FeC4N6 (P4_2/mnm) / PBEsol / computed energy gap: 0.8 eV
HfTi3Co2Au2 (Cm), at p = 15 GPa / WC / computed energy gap: 0.0 eV
ReCo2Ge (Fm-3m) / LDA / computed energy gap: 0.0 eV
B5N2P2Sb (R3m) / PBEsol / computed energy gap: 0.0 eV
Sc2MnCuSn4 (Amm2), on the lattice of Sc2MnCuGa4 / v2-sregTM / computed energy gap: 0.0 eV
Cu2ZnSi2 (C2/m), (001) in-plane biaxial strain of -1% / HSE06 / computed energy gap: 0.0 eV
Cu2CdO4 (I41/a) / TASK / computed energy gap: 0.6 eV
Zr2IrNi3Si4 (P-4m2), +1% (001) biaxial strain, out-of-plane dimension fixed / LDA / computed energy gap: 0.0 eV
KZrTe2 (R3m) / HSE06 / computed energy gap: 0.0 eV
C3H3BrN2S3 (P21/m), -0.5% biaxial strain in the (001) plane / rVV10 / computed energy gap: 1.4 eV
Al5BNP3As2 (Pm), (100) in-plane biaxial strain of -1% / revTPSS / computed energy gap: 0.0 eV
Cu2CoI4 (Fmm2), (001) in-plane biaxial strain of +2.25% / PBEsol / computed energy gap: 0.3 eV